Calculated properties

## the reaction TiCpCl* → TiCl* + (Cp)* on Al-terminated Al3Ti(110)
harmonic transition-state theory on RPBE//rev-vdW-DF2 results
remark: only an estimate, as no saddle converged
log10 of the forward rate constant in s⁻¹ (200 °C): -2.8
log10 of the forward rate constant in s⁻¹ (300 °C): 0.0
log10 of the forward rate constant in s⁻¹ (400 °C): 1.9
log10 of the backward rate constant in s⁻¹ (300 °C, per site at unit coverages): 6.9

## gaseous GaCl(OH)2⁻, doublet, anion of: chlorodihydroxogallium
ωB97X-D3(BJ) results
Ga-Cl distance: 2.315 Å
shortest Ga-O distance (center to ligand): 1.860 Å
longest Ga-O distance (center to ligand): 1.870 Å
smallest Cl-Ga-O angle: 104 degrees
largest Cl-Ga-O angle: 111 degrees
O-Ga-O angle: 105 degrees

## molybdenite (molybdenum disulfide) (P63/mmc, no. 194), Fe incorporated on the Mo sublattice (FeMo), using elemental reference phases for the atomic chemical potentials
r2SCAN+rVV10 with HSE06 band edges results
remark: not checked against measurements
formation energy with Fermi level in mid gap: 3.53 eV
most stable charge with Fermi level in mid gap: -1 e

## rock-salt zirconium nitride, interstitial F atom (F_i), most stable configuration on the diffusion path
DFT (PBEsol) results
remark: not checked against measurements
relaxation volume: 10.8 Å³

## splitting of chemisorbed CH2C(CH2)NH into adsorbed CH2C(CH2)N and a hydrogen adatom on Si-terminated NiSi2(111)
rev-vdW-DF2 results
remark: this method missed its lab check
activation barrier from the adsorbed reactant: 1.35 eV

## gaseous BMe2(OAc), name: (acetato)dimethylborane
binary-encounter-Bethe (BEB) theory on Hartree-Fock orbitals with an ωB97M-V threshold results
remark: not checked against measurements
peak total electron-impact ionization cross section: 14.0 Å²
electron energy at the peak of the ionization cross section: 84 eV

## amorphous In-Zn oxide (In:Zn = 1:1), Zn atom (bonded to 4 O; 3.13 Å from the defect) at an O vacancy holding one H (charge +1; as H on metal; the missing O was bonded to 4 In; nearest metals In at 2.1 Å, In at 2.2 Å, In at 2.8 Å, Zn at 3.2 Å and In at 3.2 Å)
HSE06 on r2SCAN geometries results
remark: such values missed their lab check; a learned potential made the glass; includes a lasting rearrangement of the glass
quadrupole coupling C_Q of ⁶⁷Zn: 20.6 MHz

## tetragonal SrTiO3 (I4/mcm), Mg on Ti's site, charge -1, spin 1/2, about C1 symmetry, nucleus: Sr with 12 O at 2.61 to 2.92 Å, 2.61 Å from the atom with the most spin
HSE06 hybrid DFT results
remark: this charge is never the stable one; some of the distortion may be the host's own
quadrupole coupling eQVzz/h of ⁸⁷Sr: 13.1 MHz
field-gradient asymmetry η: 0.87
net spin on the atom (in its Voronoi cell): -0.004 electrons
net s spin on the atom (in its PAW sphere): -0.003 electrons
net d spin on the atom (in its PAW sphere): -0.003 electrons

## Zr2Al2O7 in the amorphous state, reaction Al-O + NH3 → Al-NH2 + H-O of one molecule with one Al-O bond, at one 1.83 Å bond chosen for a low-energy saddle point, where the Al under attack has 5 O neighbours and the leaving O has 2 Al and 1 Zr, its other bonds lying at 111° and 127° to this one
r2SCAN+rVV10 results
remark: this method missed its lab check on reaction energies; a learned potential made the glass; other bonds change too; the search is unsure in glasses with a metal; the attacked bond doesn't fully break
free energy of reaction (each gas at 1 bar, 25 °C): 1.05 eV
free energy of reaction (each gas at 1 bar, 400 °C): 1.70 eV
free energy of reaction (each gas at 1 bar, 900 °C): 2.53 eV

## hydrogen interstitial (H_i) in amorphous InGaZnO4, S3 (168-atom structural model)
HISS + transition-state theory with r2SCAN prefactors results
remark: a learned potential made the glass; the activation energy is too high, to judge by measurements; the highest saddle's energy is only estimated
log10 of the defect's diffusivity in cm²/s (charge +1, at 100 °C): -25.8
log10 of the defect's diffusivity in cm²/s (charge +1, at 200 °C): -20.6
log10 of the defect's diffusivity in cm²/s (charge +1, at 300 °C): -17.2
log10 of the defect's diffusivity in cm²/s (charge +1, at 400 °C): -14.9

## As2Se3 in the amorphous state, reaction As-Se + H2O → As-OH + H-Se of one molecule with one As-Se bond, one 2.5 Å bond taken as typical, in a 88° As–Se–As linkage with 3 Se on the attacked As and 2 As on the leaving-group Se, on reaching the transition state
r2SCAN+rVV10 results
remark: a learned potential made the glass; the attacked bond doesn't fully break
Bader charge of the attacked As: 0.94 e
Bader charge of the leaving Se: -0.40 e
Bader charge of the molecule's O: -1.16 e
Bader charge of the transferred H: 0.31 e

## 1,5-cyclooctadiene adsorbed on hydroxylated α-Al2O3(0001), with 15.3 bridging OH per nm², coverage 0.73 × 10¹⁴ cm⁻², molecular state
HSE06-D3//r2SCAN+rVV10 results
remark: not checked against measurements
adsorption energy (negative if bound): -0.88 eV

## Si substituting for Al at the coincidence interface of Al3Sc(111) with O-terminated α-quartz SiO2(0001), one solute atom per 0.87 nm², matched at 3:4 surface cells, rotated by 30°, SiO2 strained by 1.7% and 1.7%
DFT (PBEsol) results
remark: not checked against measurements; an idealized interface, with no sites tried inside the SiO2; the partner has distorted; a lower structure may exist
segregation energy from a substitutional site in bulk Al3Sc (negative if bound) (most stable site): -0.39 eV

## dissociative electron capture by gaseous HfClBr2 to give HfBr2⁻ and atomic chlorine
PBE0-D3(BJ)//ωB97X-D3(BJ) results
remark: not checked against measurements
thermochemical threshold energy at 0 K: 3.88 eV

## scandium trialuminide (Pm-3m, no. 221), suspended 0.46 nm diameter [111]-oriented nanowire, wire stoichiometry Al5Sc2, 7 atoms in the 1D unit cell, temperature 300 K, axial current flow
r2SCAN meta-GGA results
remark: not checked against measurements; partly reconstructed from the ideal cut; magnetic here, unlike the bulk, perhaps spuriously; its moments gain little, and may vanish with more k-points; a lower magnetic state may have been missed
ballistic conductance (Fermi level shifted by -0.2 eV): 1.00 G₀
ballistic conductance (Fermi level shifted by -0.1 eV): 1.04 G₀
ballistic conductance (Fermi level shifted by +0.1 eV): 1.59 G₀
ballistic conductance (Fermi level shifted by +0.2 eV): 1.86 G₀

## TiN(111)/m-HfO2(001)/TiN(111) stack with an interstitial O, 0.9 Å from the outermost atomic plane of the electrode at interface 1, 6.3×10¹³ cm⁻²
LAK results
remark: one site in one model
number of Bader electrons that the electrode gains from the defect: -0.78
Bader charge of the O atom: -1.38 e